Q: What does transition-state theory on HSE06-D3(BJ)//r2SCAN+rVV10 give for the reaction O-H* + ZrCp(NMe2)3 → O-Zr(C5H5)(NMe2)2* + HNMe2 (ZrCp(NMe2)3 = (cyclopentadienyl)tris(dimethylamido)zirconium) at a full inhibitor layer of butanethiol (bound by BuSH + OH* → C4H9S* + H2O; 3.3 per nm²), less one molecule per cell, on non-crystalline HfO$_2$ with 6.7 surface OH groups per square nanometer (1.19 nm² periodic slab, gas held at 10 Pa) (remark: not checked against measurements; an unconfirmed saddle; one patch of a glass that a learned potential made; the separated products may be too high; with estimated vibrations)?
A: The log10 of net reaction events per site per second at 150 °C, disregarding competing reactions is 2.4, the log10 of net reaction events per site per second at 250 °C, disregarding competing reactions is 1.0 and the log10 of net reaction events per site per second at 350 °C, disregarding competing reactions is 0.1.